First-principles data

Formula & Symmetry & Functional & Convex hull distance ΔE$_{hull}$ [meV atom⁻¹] & Atomisation energy per atom [eV per atom] & Volumetric mass density [g/cc] & Formation enthalpy with spin-orbit coupling [eV per atom] \\
\hline
Ag3PtRh3O8 & C2/m & DFT-r2SCAN & 49 & 4.21 & 7.78 & -0.662 \\